{"compound": "Al_Ga-F complex near the a-Al₂O₃/a-InGaZnO₄ interface", "system": "2.2 Å into the amorphous InGaZnO4 from interface 1", "method": "hybrid DFT (HSE06)", "remark": "one site in one model; includes a wider rearrangement of the stack; not checked against measurements", "binding energy (positive if bound) relative to interstitial F 6.3 Å into the amorphous InGaZnO₄, Fermi level at the VBM of amorphous InGaZnO₄ [eV]": -0.32}